DFT results

Crystal; System; Method; Remark; Result
reaction in which H2O2 oxidizes the Si-Si bond of the silicon model cluster Si(SiH3)(OH)2-SiH3 in water; stepwise oxidation mechanism, 3 additional explicit waters, etchant concentration 1 mol/L; r2SCAN-D4/SMD//B3LYP-D4; this method missed its lab check; "maximum Gibbs energy rise from the reactants or any minimum to a later transition state at 25 °C 63.0 kJ mol⁻¹; log10 of the reaction rate per bond in 1/s from the Eyring equation at 25 °C with 1 M etchant 1.8"
cleavage of the B–O bond by HF in water for the B(OH)2-OB(OH)2 cluster model of B2O3; microsolvated by 3 extra waters, 1 mol/L etchant, associative route, not the most favorable path found; ωB97M-V/C-PCM//B3LYP-D4; this method missed its lab check; maximum Gibbs energy rise from the reactants or any minimum to a later transition state at 25 °C 60.1 kJ mol⁻¹
aluminum silicate model compound Si(OH)3-OAl(OH)2(H2O) undergoing neutral Si–O hydrolysis in aqueous medium; 3 additional explicit water molecules, pure water, associative mechanism; ωB97M-V/SMD//B3LYP-D4; "this method missed its lab check; the metal has fewer neighbors than in many solids, so may react far more easily than its film; the metal may hold too few waters; forms with a further bridge, which can be much lower, were left out"; "maximum Gibbs energy rise from the reactants or any minimum to a later transition state at 25 °C 83.3 kJ mol⁻¹; log10 k (Eyring, per bond, k in s⁻¹, 25 °C, pure water) -1.8"
Ge-Si bond breaking by HF(aq) plus H3O⁺(aq) in SiGe modeled as a GeH2(SiH3)-SiH3 cluster; 3 extra explicit H2O, [preassociated etchant] = 1 M, direct route, no adduct; ωB97M-V/C-PCM//B3LYP-D4; "this method missed its lab check; ωB97M-V's barriers for Ge and SiGe are far above those from measured etch rates"; "maximum Gibbs energy rise from the reactants or any minimum to a later transition state at 25 °C 267.0 kJ mol⁻¹; log10(k_Eyring/s⁻¹) per bond at 25 °C with 1 mol/L pre-associated etchant -34.0"
oxidation by aqueous HO2⁻ of the Ge–Ge bond in germanium modeled as a GeH(GeH3)2–GeH3 cluster; oxidation by a one-step mechanism, 1 mol dm⁻³ etchant, 3 explicit water molecules added; ωB97M-V/SMD//B3LYP-D4; "this method missed its lab check; ωB97M-V's barriers for Ge and SiGe are far above those from measured etch rates"; "maximum Gibbs energy rise from the reactants or any minimum to a later transition state at 25 °C 118.8 kJ mol⁻¹; log10 of the reaction rate per bond in 1/s from the Eyring equation at 25 °C with 1 M etchant -8.0; decimal logarithm of the second-order Eyring rate coefficient per bond in dm³ mol⁻¹ s⁻¹ at 25 °C and infinite dilution -8.0"
the aqueous cleavage of the Al-O bond of [Al(OH)3-OSi(OH)3]⁻ (a cluster model of a silicate of Al) by water; 3 further explicit waters, in pure water, hydrolysis; PBE0-D3(BJ)/SMD//B3LYP-D4; "this method missed its lab check; the metal has fewer neighbors than in many solids, so may react far more easily than its film; the metal may hold too few waters; ωB97M-V's barriers on metals are below measured ones; forms with a further bridge, which can be much lower, were left out"; "maximum Gibbs energy rise from the reactants or any minimum to a later transition state at 25 °C 66.7 kJ mol⁻¹; log10 k (Eyring, per bond, k in s⁻¹, 25 °C, pure water) 1.1"
the aqueous oxidation of the Ge-H bond of Ge(SiH3)2F-H (a cluster model of SiGe) by H2O2; 3 further explicit waters, etchant at 1 mol/L, multistep oxidation; LC-ωPBE-D3(BJ)/SMD//B3LYP-D4; "this method missed its lab check; ωB97M-V's barriers for Ge and SiGe are far above those from measured etch rates"; "maximum Gibbs energy rise from the reactants or any minimum to a later transition state at 25 °C 162.2 kJ mol⁻¹; log10 of the reaction rate per bond in 1/s from the Eyring equation at 25 °C with 1 M etchant -15.6"
the aqueous cleavage of the Si-O bond of Si(CH3)3-OSi(OH)3 (a cluster model of a silylated oxide or low-k film) by H2O2 (keeping its O-O bond); 3 further explicit waters, etchant at 1 mol/L, associative path; LC-ωPBE-D3(BJ)/SMD//B3LYP-D4; this method missed its lab check; "maximum Gibbs energy rise from the reactants or any minimum to a later transition state at 25 °C 140.8 kJ mol⁻¹; log10 of the reaction rate per bond in 1/s from the Eyring equation at 25 °C with 1 M etchant -11.9"
reaction of HF2⁻ with Ge(OSiH3)3-SiH3 in water, breaking the Ge–Si bond (cluster model of native-oxide-covered SiGe); associative pathway, 3 additional explicit waters, etchant concentration 1 mol/L; ωB97M-V/SMD//B3LYP-D4; "this method missed its lab check; B3LYP-D4 and ωB97M-V disagree, so the saddle may be misplaced; ωB97M-V's barriers for Ge and SiGe are far above those from measured etch rates"; "maximum Gibbs energy rise from the reactants or any minimum to a later transition state at 25 °C 164.7 kJ mol⁻¹; log10 of the reaction rate per bond in 1/s from the Eyring equation at 25 °C with 1 M etchant -16.1; decimal logarithm of the second-order Eyring rate coefficient per bond in dm³ mol⁻¹ s⁻¹ at 25 °C and infinite dilution -16.1"
aqueous hydrolysis of the silicon model compound SiH(SiH3)2-SiH3 at the Si-Si bond; 3 additional explicit water molecules, pure water, direct pathway without an adduct, not the lowest path found; ωB97M-V/C-PCM//B3LYP-D4; this method missed its lab check; maximum Gibbs energy rise from the reactants or any minimum to a later transition state at 25 °C 154.9 kJ mol⁻¹
the aqueous cleavage of the Ge-O bond of Ge(OH)3-OH by HF2⁻; 3 further explicit waters, etchant at 1 mol/L, associative path; LC-ωPBE-D3(BJ)/SMD//B3LYP-D4; this method missed its lab check; "maximum Gibbs energy rise from the reactants or any minimum to a later transition state at 25 °C 34.4 kJ mol⁻¹; log10 of the reaction rate per bond in 1/s from the Eyring equation at 25 °C with 1 M etchant 6.8"
reaction [Ga(OH)3–NH2]⁻(aq) + HF2⁻(aq) (Ga–N cleavage, cluster model of GaN in base); 3 additional explicit water molecules, 1 M etchant, pathway in which the metal first binds the incoming group; ωB97M-V/C-PCM//B3LYP-D4; "this method missed its lab check; continuum solvation is poor at so high a charge; the metal has fewer neighbors than in many solids, so may react far more easily than its film; the metal may hold too few waters; ωB97M-V's barriers on metals are below measured ones"; "maximum Gibbs energy rise from the reactants or any minimum to a later transition state at 25 °C 11.1 kJ mol⁻¹; log10 of the reaction rate per bond in 1/s from the Eyring equation at 25 °C with 1 M etchant 10.9"